{"compound": "PdPtAuIn", "space_group": "F-43m", "method": "r²SCAN", "interband ε2 (0.5 eV)": 75, "interband ε2 (0.75 eV)": 17, "interband ε2 (1 eV)": 7.1, "interband ε2 (1.25 eV)": 7.1, "interband ε2 (1.5 eV)": 10, "interband ε2 (2 eV)": 10}